First-principles data

* freestanding 1T-HfSe2 monolayer with one Au adatom: HSE06 (remark: such sites, shapes and spins missed their lab check) M_tot (spin only, q = +1) 0.0 Bohr magnetons, d_min(Au–Se) in charge state +1 2.38 Å, vertical distance of Au above the outermost atomic plane, charge +1 0.62 Å, Bader charge of the Au atom in charge state +1 -0.10 e, M_tot (spin only, q = 0) 1 Bohr magnetons, d_min(Au–Se) in charge state 0 2.51 Å
* WSe2 (2H, freestanding monolayer, 4% biaxial tension) with O in place of one Se atom: HSE06 (remark: such sites, shapes and spins missed their lab check) M_tot (spin only, q = 0) 0.0 Bohr magnetons, d_min(O–W) in charge state 0 2.08 Å, Bader charge of the O atom in charge state 0 -1.17 e
* O vacancy near the (0001)-oriented 4H-SiC/Al2O3 interface, depth 3.1 Å in a-Al2O3 from interface 2 with the C face (000-1) of 4H-SiC, site with 3 Al neighbours: HSE06 (remark: one site in one model) total spin moment in charge state 0 0.00 Bohr magnetons, closest Al–Al distance across the vacancy at charge 0 2.76 Å
* As DB with three Ga back bonds near the HfO2/(110) GaAs interface, interface 2: lower (110) face of GaAs abutting HfO2, 1.1 Å into GaAs: HSE06 (remark: one site in one model) total spin moment in charge state 0 1 Bohr magnetons, minimum bond length at the As atom (As–Ga bond), charge state 0 2.435 Å, IAO partial charge on As (charge state 0) -0.04 e, largest Hirshfeld atomic magnetic moment, on As, in charge state 0 0.62 Bohr magnetons
* Se vacancy with added 2 H near the interface of amorphous HfO2 on monolayer WSe2, at a depth of 1.6 Å in single-layer WSe2 from interface 1: HSE06+D3(BJ) (remark: one site in one model) total spin moment in charge state -1 1 Bohr magnetons, largest Hirshfeld atomic magnetic moment, on W, in charge state -1 0.51 Bohr magnetons
* one N2 molecule on free-standing monolayer 1H-MoS2 with one S vacancy in the upper face, chemisorbed: HSE06-D3(BJ) on r2SCAN+rVV10 geometries (remark: one such state, which may not be the lowest) net magnetic moment 2 Bohr magnetons, computed zone-center energy gap in a periodic sheet of 80 atoms 1.97 eV
* interstitial H near the Ge(001)/GeO2 interface, distance to interface 1 = 2.4 Å, in a-GeO2, CN(O) = 1 at q = +1, CN(O) = 1 at q = -1: HSE06 (remark: one site in one model; the H stays a proton, with its electrons on the stack's own atoms) total spin moment in charge state 0 1 Bohr magnetons, minimum bond length at the H atom (H–O bond), charge state 0 0.965 Å, IAO partial charge on H (charge state 0) 0.41 e, largest Hirshfeld atomic magnetic moment, on Ge, in charge state 0 0.50 Bohr magnetons
* Co adsorbed on free-standing single-layer 2H-MoSe2: HSE06 (remark: the spin is unsure; such sites, shapes and spins missed their lab check) M_tot (spin only, q = 0) 3 Bohr magnetons
* Os_Mo in free-standing monolayer 2H-MoTe2: HSE06 (remark: may be a broken-symmetry spin state; such sites, shapes and spins missed their lab check) M_tot (spin only, q = 0) 0.0 Bohr magnetons, M_tot (spin only, q = -1) 1 Bohr magnetons
* Au on N's site in free-standing monolayer h-BN: HSE06 (remark: such sites, shapes and spins missed their lab check) M_tot (spin only, q = 0) 0.0 Bohr magnetons, d_min(Au–B) in charge state 0 2.06 Å, Bader charge of the Au atom in charge state 0 -0.47 e, M_tot (spin only, q = -1) 1 Bohr magnetons, d_min(Au–B) in charge state -1 2.07 Å, Bader charge of the Au atom in charge state -1 -0.70 e
* vacancy of S beside a vacancy of S across the layer in free-standing monolayer GeS (puckered): HSE06 (remark: such sites, shapes and spins missed their lab check) M_tot (spin only, q = +2) 0.0 Bohr magnetons, M_tot (spin only, q = +1) 1 Bohr magnetons, M_tot (spin only, q = 0) 0.0 Bohr magnetons, M_tot (spin only, q = -1) 1 Bohr magnetons, M_tot (spin only, q = -2) 0.0 Bohr magnetons
* C_i near the SiO2/4H-SiC interface on the polar c-plane faces, 0.9 Å into the amorphous SiO2 from interface 1, the Si face, (0001), of 4H-SiC against SiO2, bonded to 1 C + 1 O + 1 Si at charge +2, bonded to 1 C + 2 Si at charge -2: HSE06 (remark: one site in one model; the defect moves or rebonds away from this site) total spin moment in charge state -2 0.00 Bohr magnetons, d(C–C), shortest bond of the C atom, q = -2 1.349 Å, IAO partial charge on C (charge state -2) -0.56 e
* freestanding 1T-HfS2 monolayer with one In adatom: HSE06 (remark: a carrier spreads over the cell; such sites, shapes and spins missed their lab check) M_tot (spin only, q = 0) 1 Bohr magnetons, d_min(In–S) in charge state 0 2.92 Å, vertical distance of In above the outermost atomic plane, charge 0 2.09 Å, Bader charge of the In atom in charge state 0 0.77 e
* Ti_S in free-standing monolayer 2H-WS2: HSE06 (remark: such sites, shapes and spins missed their lab check) M_tot (spin only, q = -1) 1 Bohr magnetons, d_min(Ti–W) in charge state -1 2.67 Å, Bader charge of the Ti atom in charge state -1 1.13 e
* near-interface O dangling bond back-bonded to two Hf for amorphous HfO2 on monolayer WS2, within non-crystalline HfO2, 1.2 Å from interface no. 1: HSE06+D3(BJ) (remark: one site in one model) total spin moment in charge state 0 1 Bohr magnetons, minimum bond length at the O atom (O–Hf bond), charge state 0 2.143 Å, IAO partial charge on O (charge state 0) -0.50 e, largest Hirshfeld atomic magnetic moment, on O, in charge state 0 0.82 Bohr magnetons
* V_O near an interface of HfO2/SiO2/Si(001), 1.6 Å into the amorphous SiO2 from interface 2, the first interface of SiO2 with HfO2, at a site bonded to 2 Si: HSE06 (remark: one site in one model) total spin moment in charge state 0 0.00 Bohr magnetons, closest Si–Si distance across the vacancy at charge 0 2.38 Å
* Si dangling bond (backed by two N and one O) with added H near the interface of Si2N2O on Si(001), within non-crystalline Si2N2O, 3.5 Å from interface no. 1: HSE06 (remark: one site in one model) total spin moment in charge state 0 0.00 Bohr magnetons
* an O vacancy near the interface of amorphous Al2O3 on amorphous InGaZnO4, 0.2 Å into the amorphous InGaZnO4 from interface 1, at a site bonded to 1 Al + 1 Ga + 1 Zn: HSE06 (remark: one site in one model) total spin moment in charge state +1 1 Bohr magnetons, shortest Ga-Al distance across the vacancy in charge state +1 3.01 Å, largest Hirshfeld atomic magnetic moment, on Ga, in charge state +1 0.39 Bohr magnetons
* an O vacancy with added N near the interface of amorphous HfO2 on amorphous InGa3Zn2O8, 1.0 Å into the amorphous HfO2 from interface 1: HSE06 (remark: one site in one model) total spin moment in charge state +2 1 Bohr magnetons, minimum bond length at the N atom (N–O bond), charge state +2 1.348 Å, IAO partial charge on N (charge state +2) -0.38 e, largest Hirshfeld atomic magnetic moment, on N, in charge state +2 0.60 Bohr magnetons
* substitutional Sb at a Si dangling-bond site back-bonded to three N atoms near the SiO2/Si3N4 interface, within non-crystalline Si3N4, 2.0 Å from interface no. 1: HSE06 (remark: one site in one model; the defect moves or rebonds away from this site) total spin moment in charge state -2 0.00 Bohr magnetons, minimum bond length at the Sb atom (Sb–N bond), charge state -2 2.043 Å, IAO partial charge on Sb (charge state -2) 0.94 e
* interstitial Li in a-Si:H with 10 at.% H, defect charge +1, energetically preferred site of each cell, arithmetic mean over cells: r²SCAN (remark: a learned potential made the glass) total spin magnetic moment 0 Bohr magnetons
* an extra In atom in silicon-rich hydrogenated amorphous silicon nitride (SiN:H) with 13% H, charge +1, mean over cells' lowest sites: r²SCAN (remark: the glass is a bond-switching model) total spin magnetic moment 0 Bohr magnetons
* a Si vacancy near the interface of HfO2/SiO2 on Si0.75Ge0.25(001) strained to Si, 7.3 Å into the Si0.75Ge0.25 from interface 1, the upper (001) face of Si0.75Ge0.25 against SiO2, at a site bonded to 2 Ge + 2 Si: HSE06 (remark: one site in one model; a charge may be bound only by the small cell) total spin moment in charge state -4 0.00 Bohr magnetons, shortest Si-Ge distance across the vacancy in charge state -4 2.78 Å
* threefold-coordinated Ga atom with one dangling bond and three N neighbours, near the interface between HfO2 and GaN(0001), 0.7 Å deep in GaN, interface 1, Ga-face (0001) GaN/HfO2: HSE06 (remark: one site in one model) total spin moment in charge state 0 1 Bohr magnetons, minimum bond length at the Ga atom (Ga–N bond), charge state 0 1.989 Å, IAO partial charge on Ga (charge state 0) 0.58 e, largest Hirshfeld atomic magnetic moment, on Ga, in charge state 0 0.53 Bohr magnetons
* F-decorated O vacancy near the interface of amorphous SiO2 on amorphous InGaZnO4, within non-crystalline InGaZnO4, 3.3 Å from interface no. 1: HSE06 (remark: one site in one model) total spin moment in charge state +1 0.00 Bohr magnetons, minimum bond length at the F atom (F–Ga bond), charge state +1 2.014 Å, IAO partial charge on F (charge state +1) -0.56 e
* an O vacancy with added F near the interface of orthorhombic Hf0.5Zr0.5O2(100) on amorphous SiO2, 0.3 Å into the orthorhombic Hf0.5Zr0.5O2 from interface 1: HSE06 (remark: one site in one model) total spin moment in charge state -1 0.00 Bohr magnetons, minimum bond length at the F atom (F–Si bond), charge state -1 1.647 Å, IAO partial charge on F (charge state -1) -0.48 e
* single F atom interacting with a perfect free-standing monolayer of 1H-WS2, activated complex for permeation: RPBE-D3(0) on r2SCAN+rVV10 geometries net magnetic moment 1 Bohr magnetons
* O vacancy decorated with 2 F atoms close to the a-Al2O3/bixbyite-In2O3(001) interface, located in bixbyite-type In2O3 at a distance of 7.3 Å from interface 1: HSE06 (remark: one site in one model) total spin moment in charge state 0 0.00 Bohr magnetons
* Sb substitutional at the Sn site of freestanding single-layer 1T-SnS2: HSE06 (remark: such sites, shapes and spins missed their lab check) M_tot (spin only, q = -1) 0.0 Bohr magnetons, d_min(Sb–S) in charge state -1 2.71 Å, Bader charge of the Sb atom in charge state -1 1.37 e
* oxygen interstitial close to the amorphous HfO2/amorphous In3GaZn2O8 interface, 1.8 Å into the amorphous In3GaZn2O8 from interface 1, bonded to 1 Hf + 1 O at charge +2, bonded to 1 Hf + 2 Zn at charge -2: HSE06 (remark: one site in one model; its depth differs with its charge) total spin moment in charge state +2 2 Bohr magnetons, d(O–O), shortest bond of the O atom, q = +2 1.189 Å, IAO partial charge on O (charge state +2) 0.06 e, largest Hirshfeld atomic magnetic moment, on O, in charge state +2 0.90 Bohr magnetons
* hydrogen interstitial close to the amorphous Al2O3/amorphous SiO2 interface, host a-SiO2, depth from interface 2: 0.3 Å, bonded neighbors: 1 O at q = +1, 1 Al at q = -1: HSE06 (remark: one site in one model; its depth differs with its charge) total spin moment in charge state -1 0.00 Bohr magnetons, minimum bond length at the H atom (H–Al bond), charge state -1 1.66 Å, IAO partial charge on H (charge state -1) -0.27 e
* Sn_In with added H near the a-HfO2/a-In2O3 interface, within non-crystalline In2O3, 3.0 Å from interface no. 1: HSE06 (remark: one site in one model) total spin moment in charge state +2 0.00 Bohr magnetons